Simulation summary

SiO2/Si(001) interface with a nearby oxygen vacancy, distance from interface 1 into the amorphous SiO2: 5.3 Å | r²SCAN (remark: one site in one model; shallow levels aren't counted) | stable charge across the gap of Si 0.00 e
a regular Hf atom (as a self-trapping site) near the interface of La-doped HfO2/SiO2 on Si(001), 3.9 Å into the amorphous HfO2 from interface 2, the first interface of SiO2 with HfO2, at a site bonded to 5 O | HSE (remark: one site in one model; shallow levels aren't counted) | stable charge across the gap of Si 0.00 e
a Si dangling bond (backed by two N and one O) with added S near the interface of Si4O5N2 on Si(001), 4.1 Å into the amorphous Si4O5N2 from interface 1 | r²SCAN (remark: one site in one model; shallow levels aren't counted; a lower structure may be missing; the passivant also bonds to other atoms) | stable charge across the gap of Si -1 e